Computed values

Zn replacing Si near the interface of an amorphous SiO2 layer on amorphous InGaZnO4, within a-SiO2, 5.3 Å beyond interface 1, first shell of 4 O by TASK (remark: one site in one model; involves a charge at which the stack's own anions bond to each other; the same calculation in HSE06 missed its lab check) => E_t − E_v (0/-2), a-InGaZnO4 1.34 eV